DFT results

Compound & Case & Functional & Remark & Result \\
\hline
amorphous HfO$_2$ with 6.7 OH/nm² & reaction O-H* + GaCl3 → O-GaCl2* + HCl, slab cell with a surface area of 1.19 nm² & HSE06-D3(BJ)//r2SCAN+rVV10 & r2SCAN+rVV10 missed its lab check on barriers; a lower path may exist; one patch of a glass that a learned potential made; the products lie above the transition state; the saddle covers only an earlier part of the step & transition-state level, with the zero of energy at the separated reactants -1.35 eV \\
TiN(111) surface with a full O monolayer at bulk-continuation N sites, one in three O present as O-H & reaction Ru(cymene)(chd) → Ru(cymene)* + chd (with further changes of bonds; Ru(cymene)(chd) = (1,3-cyclohexadiene)(p-cymene)ruthenium), 0.93 nm² surface unit cell, gas-phase pressure of 10 Pa & transition-state theory on r2SCAN+rVV10 & this method missed its lab check on sticking probabilities; crowded by its periodic images; other bonds change too; with estimated vibrations & log10(r$_{net}$ / s⁻¹) per site at 150 °C, competing reactions neglected -9.5; log10(r$_{net}$ / s⁻¹) per site at 250 °C, competing reactions neglected -7.3; log10(r$_{net}$ / s⁻¹) per site at 350 °C, competing reactions neglected -6.2; log10(r$_{net}$ / s⁻¹) per site at 450 °C, competing reactions neglected -5.4 \\
methylated amorphous SiO$_2$ with 2.8 × 10¹⁴ Si-CH$_3$/cm² and 1.4 × 10¹⁴ OH/cm² (SiOCH model) & reaction O-H* + NiCp2 → O-Ni(C5H5)* + CpH (NiCp2 = bis(cyclopentadienyl)nickel), 1.45 nm² surface unit cell, gas-phase pressure of 10 Pa & transition-state theory on r2SCAN+rVV10 & not checked against measurements; one patch of a glass that a learned potential made; the slab may have a lower form & Arrhenius activation energy for desorption of the gaseous product at 250 °C 0.56 eV; log10 of the pre-exponential factor for product desorption in s⁻¹ at 250 °C 16.8; log10 k$_{des}$ (k$_{des}$ in s⁻¹) for the gaseous product at 250 °C 11.4 \\
F/NH-terminated amorphous Si$_3$N$_4$ (4.3 F nm⁻², 4.3 NH nm⁻²) & reaction F* + Hf(NEtMe)4 → NEtMe* + HfF(NEtMe)3 (Hf(NEtMe)4 = tetrakis(ethylmethylamido)hafnium), slab cell with a surface area of 1.16 nm² & rev-vdW-DF2//r2SCAN+rVV10 & not checked against measurements; its edge-sharing tetrahedra may be unusually reactive; one patch of a glass that a learned potential made; the slab has a lower form & reaction energy with the products still adsorbed, referenced to the separated reactants -1.27 eV; reaction energy to the fully separated products, referenced to the separated reactants -0.49 eV; byproduct desorption energy, E$_{des}$ 0.78 eV \\
amorphous MoO$_3$ with 4.1 OH/nm² (model of the native oxide on Mo) & reaction O-H* + Ru(EtCp)(dmpd) → O-Ru(dmpd)* + EtCpH (Ru(EtCp)(dmpd) = (2,4-dimethylpentadienyl)(ethylcyclopentadienyl)ruthenium), slab cell with a surface area of 1.46 nm² & optB88-vdW//r2SCAN+rVV10 & r2SCAN+rVV10 missed its lab check on barriers; a spin crossing wasn't calculated; an approximate top, which may be no true saddle; its electronic state is in doubt; one patch of a glass that a learned potential made; the path was followed in a higher electronic state & transition-state level, with the zero of energy at the separated reactants -0.40 eV \\
bare (110) face of tungsten & reaction Hf(NMe2)4 → Hf(NMe2)3* + NMe2* (Hf(NMe2)4 = tetrakis(dimethylamido)hafnium) at a full inhibitor layer of butylsilane (bound by SiH3(nBu) → SiC4H11* + ½ H2; 4.7 per nm²), 1.48 nm² surface unit cell, gas-phase pressure of 10 Pa & transition-state theory on optB88-vdW//r2SCAN+rVV10 & not checked against measurements; from a constrained structure, not a true saddle; the final products' energy is unknown; with estimated vibrations & log10(r$_{net}$ / s⁻¹) per site at 150 °C, competing reactions neglected -71.0; log10(r$_{net}$ / s⁻¹) per site at 250 °C, competing reactions neglected -58.8; log10(r$_{net}$ / s⁻¹) per site at 350 °C, competing reactions neglected -50.5 \\
hydroxylated wurtzite ZnO(0001), with 5.6 bridging OH per nm² & MoF6 adsorbed, 1.08 nm² cell & transition-state theory on rev-vdW-DF2//r2SCAN+rVV10 & not checked against measurements; includes a rearrangement of the surface; the polar slab has an unscreened field & activation energy of non-dissociative desorption at 250 °C (Arrhenius) 2.70 eV; log10 k$_{des}$ (k$_{des}$ in s⁻¹) for desorption of the intact molecule at 150 °C -14.7; log10 k$_{des}$ (k$_{des}$ in s⁻¹) for desorption of the intact molecule at 250 °C -8.6; log10 k$_{des}$ (k$_{des}$ in s⁻¹) for desorption of the intact molecule at 350 °C -4.4; log10 k$_{des}$ (k$_{des}$ in s⁻¹) for desorption of the intact molecule at 450 °C -1.4 \\
Ru(0001) surface with a full monolayer of hydrogen adsorbed at fcc sites & inhibitor layer of butanethiol (bound by BuSH → C4H9S* + ½ H2), slab cell with a surface area of 1.57 nm² & rev-vdW-DF2//r2SCAN+rVV10 & r2SCAN+rVV10 missed its lab check on layers' densities and losses; the full layer is unfavourable at 200 °C and 100 Pa; this layer may not form & areal density at saturation (limit: no sites left, or further molecules bound more than 0.5 eV less strongly than the first) 5.1 molecules per nm² \\
bare (111) face of copper & HfCl4 adsorbed on a full inhibitor layer of octylphosphonic acid (bound by OctPO3H2 → PC8H18O3* + ½ H2; 5.4 per nm²), less one molecule per cell,, 1.48 nm² surface unit cell, gas-phase pressure of 10 Pa & transition-state theory on optB88-vdW//r2SCAN+rVV10 & not checked against measurements; the reference layer relaxed to a lower form; with estimated vibrations & lg θ$_{eq}$ for molecular adsorption at 250 °C, with no reactions considered -9.0 \\
bare (110) face of molybdenum & reaction [C6H5N]H* + Mo(MeCp)(CO)2(NO) → [C6H5N]Mo(CO)2(NO)* + MeCpH (Mo(MeCp)(CO)2(NO) = dicarbonyl(methylcyclopentadienyl)(nitrosyl)molybdenum) at a full inhibitor layer of aniline (bound by aniline → C6H6N* + ½ H2; 2.6 per nm²), 1.54 nm² surface unit cell, gas-phase pressure of 10 Pa & transition-state theory on rev-vdW-DF2//r2SCAN+rVV10 & not checked against measurements; an upper limit; from a constrained structure, not a true saddle; the true top may be higher; with estimated vibrations & log10 of the rate constant from the adsorbed state in s⁻¹ at 250 °C -15.5 \\
bare cubic TaN(100), distorted & MoCl5 adsorbed on a full inhibitor layer of 3-hexyne (bound by hexyne → C6H9* + ½ H2; 3.2 per nm²), less one molecule per cell,, 1.54 nm² cell, gas at 10 Pa & transition-state theory on optB88-vdW//r2SCAN+rVV10 & not checked against measurements; its electronic state is in doubt; the ideal slab's distortion is peculiar to this cell; with estimated vibrations & lg θ$_{eq}$ for molecular adsorption at 400 °C, with no reactions considered 0.0 \\